We ran r2SCAN on an In atom (bonded to 5 O; to 6 O without the defect; 2.44 Å from the defect) at an O vacancy holding two H (charge +2; as one H on metal and a hydroxyl; the missing O was bonded to 3 In and 1 Ga; nearest metals Ga at 1.9 Å, In at 2.3 Å, In at 2.4 Å, In at 2.6 Å and In at 3.5 Å) in a-InGaZnO4 (low density, 5.53 g/cc) (remark: not checked against measurements; a learned potential made the glass; includes a lasting rearrangement of the glass; without the cell's charged background, about 0.2 eV higher per unit of positive charge; with the core hole its sign may differ) and found that its initial-state In 1s core-level shift (CLS) from the mean In binding energy in the defect-free film is -0.01 eV and its initial-state chemical shift of the In 1s XPS binding energy from the same atom's defect-free value is 0.02 eV.
We ran r2SCAN on a defect pair of O at an interstitial site and substitutional B on the Si site in 4H-SiC (No. 186) (4H polytype, charge -1, on the Si site with 4 C at 1.89 to 1.90 Å, atom: B with 1 O at 1.43 Å and 3 C at 1.73 to 1.75 Å, part of the defect) and found that its B Bader charge q (ground state) is 1.89 e.